Calculated properties

surface-bound PtF$_4$ on PtSi (011) in the b < a < c axis setting, Si-terminated
functional: detailed balance with unit sticking on optB88-vdW//rev-vdW-DF2
remark: the same calculation in rev-vdW-DF2 missed its lab check on binding energies
log10 of the thermal desorption rate constant k$_{des}$ in s⁻¹ at 200 °C: -42.6
log10 of the thermal desorption rate constant k$_{des}$ in s⁻¹ at 300 °C: -32.3
log10 of the thermal desorption rate constant k$_{des}$ in s⁻¹ at 400 °C: -25.0

zinc-blende Si$_{0.5}$Ge$_{0.5}$, manganese replacing silicon, atomically ordered alloy, net magnetization 2 μB/cell (q = +1), 3 μB/cell (q = 0)
functional: DD-r²SCAN
remark: may be a broken-symmetry spin state
mass-weighted lattice relaxation ΔQ between the +1 and 0 charge states: 1.51 amu^½ Å
peak atomic displacement for the +1/0 charge-state pair: 0.06 Å